Computed values

At the SCAN level, NbWGe2Si2 (C2/m) (at 5 GPa) shows a density of states within about 0.2 eV of the Fermi energy of 0.246 states/eV per atom. According to GGA-PBEsol, Ni₂MnV (I4/mmm, #139) (remark: doubtful) has a formation energy of -0.19 eV/atom. According to TASK, C6H11F6N2P (P21/c) (remark: doubtful) has an electron effective mass m* of 4.79 mₑ. At the HSE06 hybrid DFT level, Pb₃ZrPd₂ (Fmm2, #42) shows a Debye temperature (elastic) of 170.1 K.